Calculated properties

| Crystal | Space group | Functional | Mean interband ε2 from 800 to 2500 nm |
|---|---|---|---|
| Ba1 Ge1 P1 Rh2 | No. 107 | r2SCAN | 18 |
| anti-CdI2-type dititanium oxide | No. 164 | r2SCAN | 25 |
| P1 S2 Te3 Y6 | No. 12 | r2SCAN+rVV10 | 22 |
| Y3Bi2As | P-3m1 | r2SCAN+rVV10 | 9.3 |